PBEsol run on InGa2N3 (space group Cm, monoclinic), +1.5% biaxial strain in the (001) plane finished: CBM effective mass = 0.09 mₑ
SevenNet-l3i5 (machine-learned potential) run on Al2AsSb (space group P-4m2, tetragonal), +3% biaxial strain in the (001) plane finished: lowest ω_opt(Γ) (< 0 if imaginary) = 82.49 cm^-1
PBE run on Ga5AlN6 (space group P31m, trigonal), +2% uniaxial strain along [11-20] finished: strain averaged over the two transverse directions = -0.447 %
PBE run on PbLa2TiO6 (space group R-3) finished: incompressibility = 93 GPa
LDA run on Pd4Cu5Sn3 (space group P3m1, trigonal), on the lattice of Ni4Cu5Sn3 finished: density of electronic states g(E) within roughly 0.4 eV on either side of the Fermi level = 0.296 states/eV per atom
optB88-vdW run on cinnabar cadmium telluride, on the lattice of HgTe finished: elastic stiffness coefficient c44 = 16.23 GPa, VRH Poisson's ratio = 0.284, polycrystalline longitudinal sound velocity = 2.860 km s⁻¹, transverse sound velocity vt of the polycrystalline aggregate = 1.569 km s⁻¹, Debye characteristic temperature from elastic data = 162.3 K [experiment: unstrained CdTe (F-43m): longitudinal speed of sound 3.08 km/s; unstrained CdTe (zincblende, F-43m): Poisson's ratio 0.41, transverse speed of sound 1.7 km/s (300 K), Debye temperature 160 K (calorimetric, low-temperature limit)]
PBEsol run on Ga2Al2SiO8 (space group C2/m) finished: cell volume per atom = 10.2 Å^3/atom
PBE run on HfTi2N3 (space group P-3m1, trigonal) finished: formation energy per atom = -1.94 eV/atom
PBE run on niobium arsenide (NbAs) (space group I4_1md, tetragonal), on the lattice of NbP finished: isotropic shear modulus μ (Hill approximation) = 100.7 GPa, VRH-averaged elastic modulus E = 266.6 GPa, elastic stiffness coefficient c11 = 390.8 GPa, elastic stiffness coefficient c12 = 221.7 GPa, elastic stiffness coefficient c13 = 189.8 GPa, elastic stiffness coefficient c33 = 305.9 GPa
PBEsol run on Ta2Cl (space group C2/m, monoclinic) finished: density of electronic states g(E) within roughly 0.2 eV on either side of the Fermi level = 0.618 states/eV per atom, ⟨vF⟩ = 4.337 10⁵ m/s
PET-MAD-S 1.6 (machine-learned potential) run on C7Si5 (space group C2) finished: incompressibility = 236 GPa
SevenNet-0 (machine-learned potential) run on Ge15C (space group Amm2, orthorhombic) finished: lowest ω_opt(Γ) (< 0 if imaginary) = 46.33 cm^-1